{"compound": "Ta2MnFe", "space_group": "Fm-3m", "system": "(110) surface, 6.4 Å film", "method": "r2SCAN", "surface energy [J/m2]": 2.69}
{"compound": "(11-20)-oriented ordered Sr0.5Ca0.5CuAs surface", "space_group": "P-3m1, No. 164", "system": "t_film = 6.3 Å", "method": "PBEsol", "surface energy [J/m2]": 1.11}
{"compound": "(11-20)-oriented ZrBaP2 surface", "space_group": "R-3m, No. 166", "system": "t_film = 5.9 Å", "method": "TM", "remark": "doubtful: it includes the strain energy of another functional's geometry", "surface energy [J/m2]": 1.09}
{"compound": "(110)-oriented Sn4AgSe5 surface", "space_group": "I4/m, No. 87", "system": "t_film = 13.0 Å", "method": "r2SCAN+D3(BJ)+SOC", "remark": "doubtful: it includes the strain energy of another functional's geometry", "surface energy [J/m2]": 0.42}
{"compound": "(010)-oriented Cu2GeS2Se surface", "space_group": "Imm2, No. 44", "system": "t_film = 11.2 Å", "method": "HISS", "remark": "doubtful: it includes the strain energy of another functional's geometry", "surface energy [J/m2]": 0.34}
{"compound": "(11-20)-oriented Ni2PdCo surface", "space_group": "P-6m2, No. 187", "system": "t_film = 6.4 Å", "method": "HSE06", "remark": "doubtful: it includes the strain energy of another functional's geometry", "surface energy [J/m2]": 1.05}
{"compound": "InSbTe2", "space_group": "R-3m", "system": "(10-10) surface, 3.8 Å film", "method": "HSE06", "remark": "doubtful: it includes the strain energy of another functional's geometry", "surface energy [J/m2]": 0.27}
{"compound": "(001)-oriented WK3S4 surface", "space_group": "I-43m, No. 217", "system": "t_film = 19.0 Å", "method": "WC", "remark": "doubtful: it includes the strain energy of another functional's geometry", "surface energy [J/m2]": 0.24}
{"compound": "(100)-oriented AgTbTe2 surface", "space_group": "P-421m, No. 113", "system": "t_film = 13.9 Å", "method": "PBEsol", "remark": "not the ground state", "surface energy [J/m2]": 0.45}
{"compound": "RbVBr3", "space_group": "P63/mmc", "system": "(10-10) surface, 6.3 Å film", "method": "PBEsol", "surface energy [J/m2]": 0.09}
{"compound": "(100)-oriented Al3Cu8 surface", "space_group": "C2/m, No. 12", "system": "t_film = 8.0 Å", "method": "vdW-DF3-opt2", "remark": "doubtful: it includes the strain energy of another functional's geometry", "surface energy [J/m2]": 1.94}
{"compound": "(11-20)-oriented YNaSSe surface", "space_group": "R3m, No. 160", "system": "t_film = 4.0 Å", "method": "LDA", "remark": "doubtful: it includes the strain energy of another functional's geometry", "surface energy [J/m2]": 0.76}
{"compound": "(100)-oriented AlPt2CaSi surface", "space_group": "P4/nmm, No. 129", "system": "t_film = 4.1 Å", "method": "optB88-vdW", "remark": "doubtful: it includes the strain energy of another functional's geometry", "surface energy [J/m2]": 1.25}
{"compound": "Fr2TaOCl5", "space_group": "I4mm", "system": "(100) surface, 14.2 Å film", "method": "SOGGA", "remark": "doubtful: it includes the strain energy of another functional's geometry", "surface energy [J/m2]": 0.07}
{"compound": "(11-20)-oriented Lu2O2Se surface", "space_group": "P63/mmc, No. 194", "system": "t_film = 3.7 Å", "method": "MACE-MPA-0 (machine-learned potential)", "surface energy [J/m2]": 1.12}
{"compound": "SrPdIn4", "space_group": "P21/m", "system": "(100) surface, 8.8 Å film", "method": "r2SCAN", "surface energy [J/m2]": 0.81}
{"compound": "(110)-oriented SnPt8 surface", "space_group": "I4/mmm, No. 139", "system": "t_film = 11.8 Å", "method": "optB88-vdW", "remark": "doubtful: it includes the strain energy of another functional's geometry", "surface energy [J/m2]": 2.11}
{"compound": "Fe2Pd6Cu", "space_group": "Fmmm", "system": "(010) surface, 10.9 Å film", "method": "EAM (force field)", "surface energy [J/m2]": 1.67}
{"compound": "(101)-oriented In4AuNi surface", "space_group": "P4/mmm, No. 123", "system": "t_film = 3.7 Å", "method": "HSE06", "remark": "doubtful: it includes the strain energy of another functional's geometry", "surface energy [J/m2]": 0.72}
{"compound": "(110)-oriented InPdCa4 surface", "space_group": "C2/c, No. 15", "system": "t_film = 14.5 Å", "method": "r2SCAN", "surface energy [J/m2]": 0.63}
{"compound": "TaV4Mo5", "space_group": "P4/mmm", "system": "(101) surface, 9.0 Å film", "method": "PET-MAD-S 1.6 (machine-learned potential)", "surface energy [J/m2]": 3.12}
{"compound": "(110)-oriented Sc4Y5Mg surface", "space_group": "P4/mmm, No. 123", "system": "t_film = 7.3 Å", "method": "HISS", "remark": "doubtful: it includes the strain energy of another functional's geometry", "surface energy [J/m2]": 1.08}
{"compound": "(110)-oriented In5Y4Ba surface", "space_group": "P4/mmm, No. 123", "system": "t_film = 5.3 Å", "method": "r2SCAN+SOC", "remark": "doubtful: it includes the strain energy of another functional's geometry", "surface energy [J/m2]": 0.80}
{"compound": "(100)-oriented Ag3PSe4 surface", "space_group": "Pmn21, No. 31", "system": "t_film = 3.9 Å", "method": "HSE12", "remark": "doubtful: it includes the strain energy of another functional's geometry", "surface energy [J/m2]": 0.38}